First-principles data

Compound, System, Functional, Remark, Adsorption energy E_ads of the reactant (negative = exothermic) [eV], ΔE_rxn (separated reactants → separated products) [eV], Reaction energy from isolated reactants to adsorbed products (before desorption) [eV], ΔE_des (gaseous product) [eV]
(101)-oriented alpha-cristobalite SiO2 with a silanol number of 4.9 OH/nm2 (all single silanols), "reaction O-H* + Ti(OMe)4 → O-Ti(OMe)3* + MeOH (first ligand exchange), simulation cell of area 1.63 nm²", HSE06-D3(BJ)//r2SCAN+rVV10 with a ωB97M-V cluster correction, not checked against measurements, -1.10, -0.87, -1.66, 0.79